Ruddlesden–Popper Ti2Sr3O7, ion: H, by: interstitial, directions: 3 by r2SCAN (on a learned potential's structures, which DFT didn't relax again where its forces were small, with any size correction from that potential's own relaxations) => migration barrier for interstitial H in all three directions 0.92 eV
TiAl3-type Ni3Ta by r2SCAN meta-GGA => density 12.35 g/cm³, cohesive energy 5.82 eV/atom, states at Fermi level 0.36 per eV per atom